{"formula": "Cd3SeTe2", "sg": "C222, #21", "xc": "MACE-MPA-0 (machine-learned potential)", "volume [Å³ per atom]": 30.3}
{"formula": "InAlP2", "sg": "P-4m2, #115", "case": "(001) in-plane biaxial strain of -1%", "xc": "PBE", "volume [Å³ per atom]": 23.2}
{"formula": "In4AlSb5", "sg": "Imm2, #44", "case": "at a pressure of 2 GPa", "xc": "PET-OMAD-S (machine-learned potential)", "volume [Å³ per atom]": 32.0}
{"formula": "TaCu", "sg": "R-3m", "case": "+1.5% biaxial strain in the (0001) plane", "xc": "PET-MAD-S 1.6 (machine-learned potential)", "volume [Å³ per atom]": 15.6}
{"formula": "SrCaTi2O6", "sg": "P4/mmm, #123", "xc": "LDA", "volume [Å³ per atom]": 11.3}
{"formula": "TiV3O8", "sg": "P2/m, #10", "xc": "PET-OMat-S (machine-learned potential)", "volume [Å³ per atom]": 10.4}
{"formula": "MgRuP2", "sg": "R3m, #160", "xc": "PET-MAD-S 1.6 (machine-learned potential)", "volume [Å³ per atom]": 20.4}
{"formula": "NaInSTe", "sg": "I212121", "xc": "PBEsol", "volume [Å³ per atom]": 30.5}